With HSE06 ΔSCF, we obtain for a Hf atom (bonded to 8 O at 2.05 to 2.49 Å; 5.9 Å into the amorphous HfO2 from the interface) in a stack of amorphous HfO2/amorphous InGaZn4O7 heterostructure (remark: atoms' shifts narrowly missed their lab check; one small model of the interface; the frozen core made Hf's shifts 21% too large in test molecules) a Hf 4f binding energy shift relative to the average inside the amorphous HfO2 of -0.32 eV. Calculations on Al(CH3)2Cl(ads) on (Al,Ni)-terminated NiAl(110) with CO(ads) already present at 8.5 nm⁻² (0.94 nm² cell) with rev-vdW-DF2 (remark: this method missed its lab check on clean surfaces; it binds differently on the clean surface) yield a change in E_ads with respect to the pristine surface (positive = less strongly bound) of 0.58 eV. With harmonic transition-state theory on r2SCAN+rVV10//rev-vdW-DF2, we obtain for the loss of one O atom from adsorbed MoO2Br to the Mo(111) surface, leaving MoOBr* and O* (remark: the same calculation in rev-vdW-DF2 missed its lab check on barriers) a log₁₀ of the forward rate constant k_f (s⁻¹) at 200 °C of 2.8, a log₁₀ of the forward rate constant k_f (s⁻¹) at 300 °C of 4.6, a log₁₀ of the forward rate constant k_f (s⁻¹) at 400 °C of 5.9 and a log10 of the reverse rate constant in s⁻¹ at 300 °C, per site at unit coverages of 7.6. Calculations on the reaction CH3OH* → CH2OH* + H* on Ni/Si-terminated NiSi(010) (axes b < a < c) with harmonic transition-state theory on optB88-vdW//rev-vdW-DF2 (remark: the same calculation in rev-vdW-DF2 missed its lab check on barriers) yield a log₁₀ of the forward rate constant k_f (s⁻¹) at 200 °C of -1.5, a log₁₀ of the forward rate constant k_f (s⁻¹) at 300 °C of 0.8, a log₁₀ of the forward rate constant k_f (s⁻¹) at 400 °C of 2.5, a log10 of the reverse rate constant in s⁻¹ at 300 °C, per site at unit coverages of -2.2 and a common logarithm of the reaction probability per molecule striking the surface from the gas at 300 °C of -8.3.